Calculations on C7H5Cl5OTi (No. 2) with HSE06 yield a computed smallest direct gap of 3.07 eV and a bandgap calculated with spin–orbit coupling (SOC) of 3.06 eV.

Calculations on NaCePu2Se4 (P2/m) with r2SCAN+rVV10 yield a volume of 26.2 Å3/atom.

With r2SCAN+rVV10, we obtain for Cs4KI5 (No. 139) a m* of holes parallel to the (001) plane of 4.3 m0 and a hole effective mass along the c axis of 3.6 m0.

With r2SCAN+rVV10, we obtain for Rb6O(AsO4)Cl (F-43m) a shortest As–O bond length of 1.70 Å, a shortest Rb–O bond length of 2.66 Å and a shortest Rb–Cl bond length of 3.91 Å.

Calculations on ThTi2O6 (No. 15) with r2SCAN shifted to the HSE06 gap yield a direct optical absorption onset E_onset at 1 μm⁻¹ of 5.06 eV, a computed absorption threshold measured from the band-gap energy of 0.15 eV, a direct optical absorption onset E_onset at 10 μm⁻¹ of 5.18 eV, an optical absorption coefficient for vertical transitions at a wavelength of 589 nm of 0.00 per μm and an ideal solar cell efficiency for a 0.5 μm thick absorber with direct absorption only of 0.0 %.

With r2SCAN+U+rVV10, we obtain for CeVBr6 (No. 12) a CB effective mass m_n* within the layers of 9.3 m0, a density of states effective mass for electrons of 11 m0, a conduction band effective density of states N_c at room temperature of 8.8e+20 per cm³, an energy separation to the next conduction band of the same spin of 0.01 eV, an energy of the opposite-spin conduction band minimum above the CBM of 0.39 eV and a hole effective mass m_p* of 2.5 m0.

With r2SCAN, we obtain for Ba2Mg2Zn (No. 15) a per-atom electron population of the occupied Ba(5p) states of 6.0, a barium 5p band centre (filled states only, Fermi level at zero) of -14.26 eV, a per-atom electron population of the occupied Zn(3d) states of 10 and a zinc 3d band centre (filled states only, Fermi level at zero) of -7.06 eV.

With r2SCAN+rVV10, we obtain for C14H10Br2CuN4 (No. 14) a C44 of 8.3 GPa, a C55 of 5.5 GPa, a C66 of 11.6 GPa, a C15 of 1.3 GPa, a C25 of -1.8 GPa and a C35 of -2.3 GPa.

Calculations on KGaTe2 (No. 15) with r2SCAN+rVV10 yield a mean energy of the filled tellurium 5s states measured from the valence band edge of -10.39 eV, a per-atom electron population of the occupied Te(5p) states of 4.6 and a mean energy of the filled tellurium 5p states measured from the valence band edge of -1.67 eV.

With r2SCAN, we obtain for Ti4VCo5 (No. 123) a shortest V–Co bond length of 2.54 Å and a shortest Ti–Co bond length of 2.56 Å.

Calculations on La4GeAs2Te (No. 10) with r2SCAN+rVV10 yield an avg. Bader charge (La) of 1.61 e, an avg. Bader charge (Ge) of -1.74 e, an avg. Bader charge (As) of -1.69 e and an avg. Bader charge (Te) of -1.31 e.

Calculations on NaPuI4 (No. 12) with r2SCAN+rVV10 yield a per-atom electron population of the occupied Pu(6d) states of 2.0, a per-atom electron population of the occupied Pu(5f) states of 5.3, a mean energy of the filled plutonium 5f states measured from the valence band edge of -0.56 eV, a per-atom electron population of the occupied I(5p) states of 5.3 and a mean energy of the filled iodine 5p states measured from the valence band edge of -1.92 eV.